SiGe5N8 (space group Pm) was studied in r2SCAN meta-GGA (remark: doubtful: it includes the strain energy of another functional's geometry), where its mixing energy relative to Si₃N₄ and Ge₃N₄ in the P63/m structure equals 12.71 meV per atom.